Simulation summary

rev-vdW-DF2 gives Re2O4Cl5 [P1] (biaxially strained by +1.5% in the (001) plane) a magnetic moment of 0.09 μB/atom.

GGA-PBEsol predicts that MnVO2S2 [Pm] has a magnetic moment of 0.56 μB/atom.

GGA-PBE predicts that Cr3PtB2C [Cmcm] has a magnetic moment of 0.00 μB/atom.

GGA-PBEsol gives MnFe2Ni9 [P4/mmm] (biaxially strained by +0.75% in the (001) plane) a magnetic moment of 1.21 μB/atom.

r²SCAN predicts that Ba2TiVS6 [P-3m1] (biaxially strained by -1% in the (0001) plane) has a magnetic moment of 0.06 μB/atom.

LDA predicts that ordered MnSe0.25Te0.75 [P4mm] (biaxially strained by -1% in the (001) plane) has a magnetic moment of 0.00 μB/atom.

r²SCAN predicts that Na2CrGe3O9 [P1] has a magnetic moment of 0.13 μB/atom.

LDA gives B2 CoFe [Pm-3m] (+2.4% uniaxial strain along [001]) a magnetic moment of 2.13 μB/atom. Experiment gives unstrained CoFe (Pm-3m) a saturation moment per atom of 2.42 μB (ordered alloy).